Calculated properties

Formula, Space group, System, Theory, Remark, E_form [eV atom⁻¹], lab value
HgCdMg₄S₆, P2/m, -, MACE-MPA-0 (machine-learned potential), -, -1.00, -
SnPbMgTe₃, P3m1, -, BEEF-vdW, -, -0.49, -
RuTiHf₂O₈, C2/m, -, r2SCAN meta-GGA, -, -3.02, -
VO₂, P2₁/c, -, DFT (PBEsol), -, -2.39, formation enthalpy -344 kcal/mol for V2O4 (298 K)
V₂SiP₂S₂, P6̄m2, -, r2SCAN meta-GGA, -, -0.38, -
Sb₄S₃, R3̄m, -, rev-vdW-DF2, -, -0.23, -
IrY₆Se₁₂, R3̄, -, N12, doubtful: it includes the strain energy of another functional's geometry, -1.25, -
Zn₄Mg₃Se₇, R3m, -, HSE06 hybrid DFT, -, -1.10, -
Pb₆Pd₂Ni₂Ca, Amm2, -, HSE06 hybrid DFT, doubtful: it includes the strain energy of another functional's geometry, -0.18, -
Mg2InSbN4, Pmn21, -, vdW-DF-cx, doubtful: it includes the strain energy of another functional's geometry, -0.47, -
BiInSb₂S₃Te₃, Cm, "Cm-ordered, unlike-pair fraction 67%", SevenNet-0+D3(BJ) (machine-learned potential), -, -0.31, -
Ga2B2N3Sb, R3m, -, PET-OMAD-S (machine-learned potential), -, -0.12, -
Li9NSe3, Pm-3m, -, DFT (PBEsol), -, -1.01, -
PtTiS₄, P3̄m1, -, r²SCAN+rVV10, -, -1.04, -
Na3AsS4, I-43m, -, HSE06 hybrid DFT, -, -0.86, -
PbSrGe₂O₆, Fm3̄m, -, DFT-LDA, -, -2.26, -